harmonic transition-state theory on r2SCAN+rVV10//rev-vdW-DF2 run on cleavage of iodine from surface-bound SiBr2I2, with SiBr2I and I both staying adsorbed, on Mo3Si(110) terminated by silicon (remark: the same calculation in rev-vdW-DF2 missed its lab check on barriers; the barrier may be too low, as DFT didn't follow the whole path; the saddle is mainly another motion than the bond's breaking) finished: log10 of the forward rate constant in s⁻¹ at 200 °C = 9.8, log10 of the forward rate constant in s⁻¹ at 300 °C = 10.2, log10 of the forward rate constant in s⁻¹ at 400 °C = 10.6, log10 of the reverse rate coefficient in s⁻¹ per surface site at 300 °C, for unit coverages of the reacting species = 5.7, common logarithm of the reaction probability per molecule striking the surface from the gas at 300 °C = 0.0
harmonic transition-state theory on r2SCAN+rVV10//rev-vdW-DF2 run on reaction Ru(dmpd)* + O* → Ru(CH3C(CH2)CC(CH2)CH3)* + OH* on Ru(10-11), dmpd: 2,4-dimethylpentadienyl (remark: the same calculation in rev-vdW-DF2 missed its lab check on barriers) finished: log10 of the forward rate coefficient in s⁻¹ per surface site at 200 °C, for unit coverages of the reactants = -3.7, log10 of the forward rate coefficient in s⁻¹ per surface site at 300 °C, for unit coverages of the reactants = -0.6, log10 of the forward rate coefficient in s⁻¹ per surface site at 400 °C, for unit coverages of the reactants = 1.5, log10 of the reverse rate coefficient in s⁻¹ per surface site at 300 °C, for unit coverages of the reacting species = 1.5
harmonic transition-state theory on r2SCAN+rVV10//rev-vdW-DF2 run on MoBr4* dissociation to MoBr3* and Br* on Mo/Si-terminated t-MoSi2(110) (remark: the same calculation in rev-vdW-DF2 missed its lab check on barriers) finished: log10 of the forward rate constant in s⁻¹ at 200 °C = 7.9, log10 of the forward rate constant in s⁻¹ at 300 °C = 9.0, log10 of the forward rate constant in s⁻¹ at 400 °C = 9.7, log10 of the reverse rate coefficient in s⁻¹ per surface site at 300 °C, for unit coverages of the reacting species = 13.1, common logarithm of the reaction probability per molecule striking the surface from the gas at 300 °C = 0.0
harmonic transition-state theory on rev-vdW-DF2 run on breakdown of CH2OH already adsorbed on rhodium (111) into CH2* and OH* (remark: this method missed its lab check on barriers) finished: log10 of the forward rate constant in s⁻¹ at 200 °C = 3.9, log10 of the forward rate constant in s⁻¹ at 300 °C = 5.5, log10 of the forward rate constant in s⁻¹ at 400 °C = 6.7, log10 of the reverse rate coefficient in s⁻¹ per surface site at 300 °C, for unit coverages of the reacting species = 1.9
harmonic transition-state theory on rev-vdW-DF2 run on MoOCl4(ads) → MoOCl3(ads) + Cl(ads) on the Mo(110) surface (remark: this method missed its lab check on barriers; the saddle has no imaginary mode on a rigid slab; it probably has a faster way to split; the saddle is mainly another motion than the bond's breaking) finished: log10 of the forward rate constant in s⁻¹ at 200 °C = 12.2, log10 of the forward rate constant in s⁻¹ at 300 °C = 12.2, log10 of the forward rate constant in s⁻¹ at 400 °C = 12.2, log10 of the reverse rate coefficient in s⁻¹ per surface site at 300 °C, for unit coverages of the reacting species = 3.3, common logarithm of the reaction probability per molecule striking the surface from the gas at 300 °C = 0.0
harmonic transition-state theory on r2SCAN+rVV10//rev-vdW-DF2 run on surface reaction SiCl_ads + H_ads → HCl_ads + Si_ads on Ir(111) (remark: the same calculation in rev-vdW-DF2 missed its lab check on barriers) finished: log10 of the forward rate coefficient in s⁻¹ per surface site at 200 °C, for unit coverages of the reactants = -8.6, log10 of the forward rate coefficient in s⁻¹ per surface site at 300 °C, for unit coverages of the reactants = -4.9, log10 of the forward rate coefficient in s⁻¹ per surface site at 400 °C, for unit coverages of the reactants = -2.2, log10 of the reverse rate coefficient in s⁻¹ per surface site at 300 °C, for unit coverages of the reacting species = 10.2
harmonic transition-state theory on rev-vdW-DF2 run on the reaction CHNH2* → NH2* + CH* on Si-terminated C49-TiSi2(021) (axes a < c < b) (remark: this method missed its lab check on barriers) finished: log10 of the forward rate constant in s⁻¹ at 200 °C = 2.0, log10 of the forward rate constant in s⁻¹ at 300 °C = 4.0, log10 of the forward rate constant in s⁻¹ at 400 °C = 5.4, log10 of the reverse rate coefficient in s⁻¹ per surface site at 300 °C, for unit coverages of the reacting species = -10.8
harmonic transition-state theory on rev-vdW-DF2 run on the reaction SiCl3OC(CH3)(CHC(CH3)(O))* → acac* + SiCl3* on Si-terminated CoSi2(111), acac: acetylacetonate (remark: this method missed its lab check on barriers; a lower, chelated state may have been missed; DFT didn't follow the whole path) finished: log10 of the forward rate constant in s⁻¹ at 200 °C = -2.2, log10 of the forward rate constant in s⁻¹ at 300 °C = 0.4, log10 of the forward rate constant in s⁻¹ at 400 °C = 2.2
harmonic transition-state theory on optB88-vdW//rev-vdW-DF2 run on CHCO(ads) → CHC(ads) + O(ads) on the Cu(111) surface (remark: the same calculation in rev-vdW-DF2 missed its lab check on barriers) finished: log10 of the forward rate constant in s⁻¹ at 200 °C = -12.4, log10 of the forward rate constant in s⁻¹ at 300 °C = -8.2, log10 of the forward rate constant in s⁻¹ at 400 °C = -5.2, log10 of the reverse rate coefficient in s⁻¹ per surface site at 300 °C, for unit coverages of the reacting species = 1.5